Computed values

Crystal & Case & Method & Remark & Result \\
\hline
dissociative ionization of gaseous TeBr(NH$_{2}$) to TeBr⁺ + NH$_{2}$ + 2e⁻ by electron impact & - & r²SCAN-D4//ωB97X-D3(BJ) & not checked against measurements & thermochemical threshold at 0 K 10.76 eV \\
clean RuAl(110) & surface Ru atom (bonded to 6 Al and 4 Ru, and to Cl of the adsorbate; 0.2 Å above the adsorbate-free surface's top heavy atom; one of 4 alike) beside intact adsorbed TaCl5, surface coverage 1.00 nm⁻² & RPBE ΔSCF on r²SCAN+rVV10 geometries & its lab check passed, but had no case like this; at best metastable, as a reacted form is lower & binding energy offset of the ruthenium 3d5/2 photoemission peak from the substrate's own peak 0.25 eV \\
I in place of one Si atom 4.2 Å below the Ru/Si-terminated CsCl-type RuSi(110) surface & - & rev-vdW-DF2 & - & z(I) − z(top atoms of clean surface) -4.15 Å; I off-centering distance 0.07 Å; distance from the iodine atom to its nearest ruthenium neighbor 2.56 Å; distance from the iodine atom to its nearest silicon neighbor 3.02 Å; Bader net atomic charge Q(I) 0.30 e; Δr$_{max}$ (host atoms) 0.18 Å \\
unsupported w-AlN(11$\bar{2}$0) film (P6_3mc, 3 cation layers) & nothing adsorbed on either face & one-shot HSE06 on r²SCAN+rVV10 orbitals and geometries & not checked against measurements; the k-mesh can miss a band edge & electron affinity from the bulk CBM, averaged over both surfaces 0.94 eV \\
Sc-doped polar orthorhombic Hf$_{0.5}$Zr$_{0.5}$O$_{2}$ (Pca2₁) with Sc on 6.25% of cation sites and charge-compensating vacancies on 1.56% of O sites & film orientation (111), -2% biaxial strain, Hf$_{15}$Zr$_{15}$Sc$_{2}$O$_{63}$ simulation cell, one quasi-random structure & r²SCAN+rVV10 & - & V per cation 32.75 Å³; avg. polar displacement of anions vs. ideal fluorite lattice sites 0.282 Å; (σ$_{xx}$ + σ$_{yy}$)/2 with z along the plane normal, tensile positive -8.2 GPa \\
hydroxylated monoclinic ZrO2(-111), with 4.5 bridging OH per nm² & reaction O-H* + Ru(EtCp)2 → O-Ru(EtCp)* + EtCpH (Ru(EtCp)2 = bis(ethylcyclopentadienyl)ruthenium) at a full inhibitor layer of aniline (bound by aniline + OH* → C6H6N* + H2O; 2.3 per nm²), less one molecule per cell,, 1.33 nm² cell & rev-vdW-DF2//r²SCAN+rVV10 & not checked against measurements; the separated products may be too high & overall energy change of reaction from isolated reactants to isolated products 1.43 eV \\
amorphous InGaZnO4 & Zn atom (bonded to 4 O; 2.95 Å from the defect) at interstitial H (charge -1; as a hydroxyl; nearest metals Ga at 2.5 Å, In at 2.7 Å, In at 2.9 Å, In at 2.9 Å and Zn at 3.0 Å) & LAK on r²SCAN geometries & such values missed their lab check; a learned potential made the glass; it may ionize in a larger cell; metals trap two of the electrons, and in HSE06 such forms are almost never as stable as charge +1; includes a lasting rearrangement of the glass; the sign means little, as η is near 1 & QCC C_Q for Zn-67 -22.9 MHz \\
the gas-phase dissociation Pd(OH)⁻ → Pd⁻ + OH & - & ωB97M-V//ωB97X-D3(BJ) & not checked against measurements & energy change on dissociation at 0 K 3.16 eV \\
isolated neutral Ca–Re diatomic system & lowest electronic state found, head-on collision, vs. center-of-mass energy & scalar-relativistic r²SCAN & not checked against measurements; lacks spin-orbit coupling, which matters here & distance of closest approach at 1 eV 1.914 Å; distance of closest approach at 3 eV 1.768 Å; distance of closest approach at 10 eV 1.550 Å; distance of closest approach at 30 eV 1.331 Å; distance of closest approach at 100 eV 1.070 Å \\
substitutional Cl at the O site in a-InGaZnO with In:Ga:Zn = 1:1:2 & site: O, original neighbors: Zn 1.93 Å, Zn 2.01 Å, In 2.08 Å, Zn 2.11 Å & HSE06 (relaxed in HSE06) & a learned potential made the glass; not checked against measurements; one site in one model & reaction energy for filling the oxygen vacancy with ½Cl$_{2}$ (charge state 0 → +1, Fermi level at the CBM, negative if favorable) -1.32 eV; reaction energy for filling the oxygen vacancy with ½Cl$_{2}$ (charge state +2 → +1, Fermi level at the CBM, negative if favorable) -2.19 eV \\
clean Ru(0001) & reaction AcOH → C2H3O2* + H* (by C-H scission; AcOH = acetic acid), 1.01 nm² slab cell, gas phase at 10 Pa & transition-state theory on optB88-vdW//r²SCAN+rVV10 & r2SCAN+rVV10 missed its lab check on sticking probabilities & log10(k/s⁻¹) from the adsorbed state at 250 °C 6.2 \\
clean Cu(100) & HfCl4 adsorbed on a full inhibitor layer of aniline (bound by aniline → C6H6N* + ½ H2; 3.9 per nm²), 1.01 nm² slab cell, gas phase at 10 Pa & transition-state theory on rev-vdW-DF2//r²SCAN+rVV10 & not checked against measurements; with estimated vibrations & log10 θ$_{eq}$ of the intact molecule at 250 °C, neglecting reactions -8.4 \\